Computed values

DFT-PBEsol predicts that ScGe2NbO6 [Amm2] has an εs of 24.6.

rMGGAC gives LiBaAs [P6_3/mmc] a harmonic mean of the directional hole effective masses of 0.369 m0.